{"compound": "rhombohedral Sn4 Ti6 Zr1", "space_group": "No. 166", "system": "under biaxial strain of -2% in the (0001) plane", "method": "DFT-r2SCAN", "out-of-plane strain ε⊥ for the (0001) orientation [%]": 0.930}
{"compound": "rhombohedral Ag1 Cu5 Ni1", "space_group": "No. 160", "system": "under biaxial strain of -1% in the (0001) plane", "method": "DFT-r2SCAN", "out-of-plane strain ε⊥ for the (0001) orientation [%]": 0.763}